{"formula": "hydroxylated (-111) surface of monoclinic HfO2 with terminal and bridging OH coverages of 2.3 and 2.3 nm⁻², respectively", "case": "reaction [C6H6N]* + HfCl4 → Cl* + [C6H6N]HfCl3 at a full inhibitor layer of aniline (bound by aniline + OH* → C6H6N* + H2O; 4.6 per nm²), less one molecule per cell,, supercell area 1.31 nm², p_gas = 10 Pa", "xc": "transition-state theory on HSE06-D3(BJ)//r2SCAN+rVV10", "remark": "not checked against measurements; from a constrained structure, not a true saddle; the top may be a constrained point on the way into the layer; with estimated vibrations", "lg(r_net / s⁻¹) per site, competing pathways excluded, T = 150 °C": 0.8, "lg(r_net / s⁻¹) per site, competing pathways excluded, T = 250 °C": 1.4, "lg(r_net / s⁻¹) per site, competing pathways excluded, T = 350 °C": 1.2}
{"formula": "clean (0001) facet of Ru", "case": "reaction HfCpCl3 → Hf(C5H5)Cl2* + Cl* (HfCpCl3 = trichloro(cyclopentadienyl)hafnium) at a full inhibitor layer of bis(dimethylamino)dimethylsilane (bound by SiMe2(NMe2)2 → SiC6H17N2* + ½ H2; 1.9 per nm²), supercell area 1.57 nm², p_gas = 10 Pa", "xc": "transition-state theory on rev-vdW-DF2//r2SCAN+rVV10", "remark": "not checked against measurements; from a constrained structure, not a true saddle; the inhibitors move aside, over an unknown barrier; the top may be a constrained point on the way into the layer; with estimated vibrations", "lg(r_net / s⁻¹) per site, competing pathways excluded, T = 150 °C": -12.2, "lg(r_net / s⁻¹) per site, competing pathways excluded, T = 250 °C": -10.2, "lg(r_net / s⁻¹) per site, competing pathways excluded, T = 350 °C": -8.9}
{"formula": "clean (111) facet of Cu", "case": "reaction Ru(PhEt)(Et-chd) → Ru(PhEt)* + Et-chd* (Ru(PhEt)(Et-chd) = (1-ethyl-1,4-cyclohexadiene)(ethylbenzene)ruthenium) at a full inhibitor layer of pyridine (bound by pyridine → C5H4N* + ½ H2; 4.7 per nm²), supercell area 1.48 nm², p_gas = 10 Pa", "xc": "transition-state theory on rev-vdW-DF2//r2SCAN+rVV10", "remark": "not checked against measurements; a surface atom is drawn up, over an unknown barrier; from a constrained structure, not a true saddle; its electronic state is in doubt; the final products' energy is unknown; with estimated vibrations", "lg(r_net / s⁻¹) per site, competing pathways excluded, T = 150 °C": -39.0, "lg(r_net / s⁻¹) per site, competing pathways excluded, T = 250 °C": -31.4, "lg(r_net / s⁻¹) per site, competing pathways excluded, T = 350 °C": -26.3}
{"formula": "bare TiN(100) surface", "case": "reaction Ru(EtCp)(NC4H4) → C11H12NRu* + H* (by C-H scission, on the surface's metal atoms; Ru(EtCp)(NC4H4) = (ethylcyclopentadienyl)(pyrrolyl)ruthenium), supercell area 1.16 nm², p_gas = 10 Pa", "xc": "transition-state theory on rev-vdW-DF2//r2SCAN+rVV10", "remark": "this method missed its lab check on sticking probabilities; a lower, reacted state exists; a structure isn't fully relaxed; assumes that the H is carried off", "lg(r_net / s⁻¹) per site, competing pathways excluded, T = 150 °C": -9.2, "lg(r_net / s⁻¹) per site, competing pathways excluded, T = 250 °C": -4.9, "lg(r_net / s⁻¹) per site, competing pathways excluded, T = 350 °C": -1.9, "lg(r_net / s⁻¹) per site, competing pathways excluded, T = 450 °C": 0.2}
{"formula": "amorphous SiO2 with 4.1×10¹⁴ OH/cm²", "case": "reaction O-H* + Si(NCO)4 → O-Si(NCO)3* + HNCO at a full inhibitor layer of (dimethylamino)trimethylsilane (bound by SiMe3(NMe2) + H* → SiC3H9* + C2H7N; 2.8 per nm²), less one molecule per cell,, supercell area 1.45 nm², p_gas = 10 Pa", "xc": "transition-state theory on rev-vdW-DF2//r2SCAN+rVV10", "remark": "not checked against measurements; one patch of a glass that a learned potential made; the slab has a lower form; with estimated vibrations", "lg(r_net / s⁻¹) per site, competing pathways excluded, T = 150 °C": -12.1, "lg(r_net / s⁻¹) per site, competing pathways excluded, T = 250 °C": -10.3, "lg(r_net / s⁻¹) per site, competing pathways excluded, T = 350 °C": -9.1}
{"formula": "bare W(110)", "case": "reaction C4H11Si* → C4H9* + H2Si* at a full inhibitor layer of butylsilane (bound by SiH3(nBu) → SiC4H11* + ½ H2; 4.7 per nm²), 1.48 nm² cell", "xc": "transition-state theory on rev-vdW-DF2//r2SCAN+rVV10", "remark": "r2SCAN+rVV10 missed its lab check on layers' densities and losses; a higher saddle may lie on the way; the product can fall back, so it assumes a further step that takes 1 s; the products may lie far above their lowest places; with estimated vibrations", "lg(r_net / s⁻¹) per site, competing pathways excluded, T = 150 °C": -18.7, "lg(r_net / s⁻¹) per site, competing pathways excluded, T = 250 °C": -15.2, "lg(r_net / s⁻¹) per site, competing pathways excluded, T = 350 °C": -12.7, "lg(r_net / s⁻¹) per site, competing pathways excluded, T = 450 °C": -11.0}